GdPd (Cmcm), uniaxial [010] strain of -0.5% by GGA-PBEsol -> maximum first-shell Gd–neighbour separation r$_{max}$ 2.990 Å, mean lateral strain ε$_{lat}$ 0.210 %
GdCoNi4 (Cmmm), +1% uniaxial strain along [100] by GGA-PBEsol -> maximum first-shell Gd–neighbour separation r$_{max}$ 3.143 Å, mean lateral strain ε$_{lat}$ -0.275 %
Gd$_2$EuO$_3$ (Imm2), uniaxial [100] strain of +1.5% by GGA-PBE -> maximum first-shell Gd–neighbour separation r$_{max}$ 2.322 Å, mean lateral strain ε$_{lat}$ -0.450 %